When a rearranged OH-bearing amorphous SiO2 surface at an adsorbed HCl coverage of 0.7 nm⁻² (1.45 nm² cell) is calculated with r2SCAN+rVV10 (remark: one patch of a glass that a learned potential made), the number of broken back bonds in the cell is 0.0.
When I-adsorbed Pt(111) (θ = 3.7 I/nm², initially adsorbate-free surface) (0.80 nm² cell) is calculated with r2SCAN+rVV10 (remark: r2SCAN+rVV10's magnetism here may be an artefact), the number of broken back bonds in the cell is 0.0.
We ran r2SCAN+rVV10 on a rearranged OH-bearing amorphous Ta2O5 surface at an adsorbed HF coverage of 1.6 nm⁻² (1.27 nm² cell) (remark: one patch of a glass that a learned potential made) and found that its number of broken back bonds in the cell is 0.0.
We ran r2SCAN+rVV10 on H-terminated Si(110) (one H per top Si atom) with 4.8 H per nm² replaced by Cl (1.25 nm² cell) and found that its number of broken back bonds in the cell is 0.0.
When an aminated monoclinic HfO2(001) slab (bridging NH2: 3.8 nm⁻², bridging OH: 3.8 nm⁻²) with 7.6 HCl nm⁻² adsorbed (1.05 nm² cell) is calculated with r2SCAN+rVV10 (remark: a rebuilt layer, which a real surface needn't reach; the starting surface has a lower form), the number of broken back bonds in the cell is 7.
When initially bare ZrO2(-111) (monoclinic phase) + 10.5 HCl/nm² adsorbed (1.33 nm² cell) is calculated with r2SCAN+rVV10 (remark: a rebuilt layer, which a real surface needn't reach), the number of broken back bonds in the cell is 6.
When fluorinated MgO(111), with 13.1 bridging F per nm², after replacing 2.2 O per nm² by 2 F each (0.92 nm² cell) is calculated with r2SCAN+rVV10 (remark: a rebuilt layer, which a real surface needn't reach), the number of broken back bonds in the cell is 5.
We ran r2SCAN+rVV10 on initially bare Ni(111), after adsorbing 4.8 Cl per nm² (0.62 nm² cell) (remark: its electronic state is in doubt) and found that its number of broken back bonds in the cell is 0.0.
We ran r2SCAN+rVV10 on N-adsorbed Cu(110) (θ = 5.6 N/nm², initially adsorbate-free surface) (0.72 nm² cell) (remark: a rebuilt layer, which a real surface needn't reach) and found that its number of broken back bonds in the cell is 12.
When initially bare anatase TiO2(101), after replacing 1.7 O per nm² by S (1.16 nm² cell) is calculated with r2SCAN+rVV10, the number of broken back bonds in the cell is 0.0.
We ran r2SCAN+rVV10 on a rearranged form of bare β-Si3N4(0001), after replacing 2 N by 3 O at 4.0 places per nm² (1.50 nm² cell) (remark: a rebuilt layer, which a real surface needn't reach) and found that its number of broken back bonds in the cell is 3.
When Cl-adsorbed W(110) (θ = 14.2 Cl/nm², initially adsorbate-free surface) (0.85 nm² cell) is calculated with r2SCAN+rVV10 (remark: a rebuilt layer, which a real surface needn't reach), the number of broken back bonds in the cell is 6.
We ran r2SCAN+rVV10 on initially bare Pd(110), after adsorbing 4.7 Cl per nm² (0.86 nm² cell) (remark: its electronic state is in doubt; r2SCAN+rVV10's magnetism here may be an artefact) and found that its number of broken back bonds in the cell is 0.0.
When initially bare Al(110), after adsorbing 8.9 N per nm² (0.90 nm² cell) is calculated with r2SCAN+rVV10 (remark: a rebuilt layer, which a real surface needn't reach), the number of broken back bonds in the cell is 31.
When the (010) surface of β-Ga2O3, hydroxylated with 5.8 terminal and 5.8 bridging OH groups per nm², following replacement of 2.9 of these groups per nm² with chlorine atoms (1.37 nm² cell) is calculated with r2SCAN+rVV10, the number of broken back bonds in the cell is 0.0.
When α-Al2O3 (0001), hydroxylated to 15.3 bridging OH per nm², with 5.8 HF adsorbed per nm² (1.37 nm² cell) is calculated with r2SCAN+rVV10 (remark: a rebuilt layer, which a real surface needn't reach), the number of broken back bonds in the cell is 16.
When initially clean amorphous InGaZnO4 after adsorption of 3.4 HBr/nm² (1.16 nm² cell) is calculated with r2SCAN+rVV10 (remark: a rebuilt layer, which a real surface needn't reach; one patch of a glass that a learned potential made), the number of broken back bonds in the cell is 4.
When initially bare InP(110), after adsorbing 10.9 F per nm² (1.47 nm² cell) is calculated with r2SCAN+rVV10 (remark: a rebuilt layer, which a real surface needn't reach), the number of broken back bonds in the cell is 6.
We ran r2SCAN+rVV10 on fluorinated wurtzite ZnO(0001), with 5.6 bridging F per nm², after adsorbing 3.7 HF per nm² (1.08 nm² cell) (remark: a rebuilt layer, which a real surface needn't reach; the polar slab has an unscreened field) and found that its number of broken back bonds in the cell is 9.
We ran r2SCAN+rVV10 on initially clean RuAl(110) after adsorption of 8.0 I atoms per nm² (1.00 nm² cell) (remark: r2SCAN+rVV10's magnetism here may be an artefact) and found that its number of broken back bonds in the cell is 0.0.
We ran r2SCAN+rVV10 on initially clean bixbyite In2O3(111) with 0.6 O atoms per nm² each replaced by 2 F (1.78 nm² cell) and found that its number of broken back bonds in the cell is 0.0.
When S-adsorbed Ru(0001) (θ = 15.9 S/nm², initially adsorbate-free surface) (0.76 nm² cell) is calculated with r2SCAN+rVV10 (remark: a rebuilt layer, which a real surface needn't reach), the number of broken back bonds in the cell is 23.
When N-adsorbed Ir(111) (θ = 15.7 N/nm², initially adsorbate-free surface) (0.76 nm² cell) is calculated with r2SCAN+rVV10 (remark: a rebuilt layer, which a real surface needn't reach), the number of broken back bonds in the cell is 30.
When initially clean Ge(100)-p(2×2) with buckled dimers after adsorption of 6.3 HCl molecules per nm² (1.28 nm² cell) is calculated with r2SCAN+rVV10 (remark: a rebuilt layer, which a real surface needn't reach), the number of broken back bonds in the cell is 4.
When initially bare bixbyite Y2O3(111), after adsorbing 1.5 HF per nm² (1.94 nm² cell) is calculated with r2SCAN+rVV10, the number of broken back bonds in the cell is 0.0.
We ran r2SCAN+rVV10 on Cl-adsorbed Ag(111) (θ = 6.9 Cl/nm², initially adsorbate-free surface) (0.86 nm² cell) and found that its number of broken back bonds in the cell is 0.0.
We ran r2SCAN+rVV10 on AlN(10-10), with one OH on each top Al and one H on each top N, after adsorbing 8.6 HF per nm² (0.93 nm² cell) (remark: a rebuilt layer, which a real surface needn't reach; the starting surface has a lower form) and found that its number of broken back bonds in the cell is 16.
We ran r2SCAN+rVV10 on initially clean NiAl(110) after adsorption of 8.7 Br atoms per nm² (0.92 nm² cell) and found that its number of broken back bonds in the cell is 0.0.
We ran r2SCAN+rVV10 on Mo(110) + 0.5 ML O (2×1, 3-fold hollow) + 7.2 Cl(ads) per nm² (1.12 nm² cell) (remark: a rebuilt layer, which a real surface needn't reach) and found that its number of broken back bonds in the cell is 6.